Simulation summary

When Al2S3 (C2/m) is calculated with r²SCAN, the conduction-band effective mass is 0.51 m_0.